DFT results

Q: What does DFT-r2SCAN give for a neutral Y vacancy in LuY4Co4Al3 [Pmc21]?
A: The total magnetic moment difference (cell with one vacancy minus perfect cell) is 0.22 Bohr magnetons.

Task: estimate the r2SCAN+U result for a neutral O vacancy in Ba3Fe2O7 [I4/mmm].
Answer: total magnetic moment difference (cell with one vacancy minus perfect cell) 2 Bohr magnetons

Q: What does r2SCAN+rVV10 give for a neutral Te vacancy in Ca7Cd4Sb4Te5 [P-3m1]?
A: The total magnetic moment difference (cell with one vacancy minus perfect cell) is 0.00 Bohr magnetons.

Q: What does DFT-r2SCAN give for a neutral Cu vacancy in CuVS3 [C222_1, orthorhombic]?
A: The total magnetic moment difference (cell with one vacancy minus perfect cell) is 0.92 Bohr magnetons.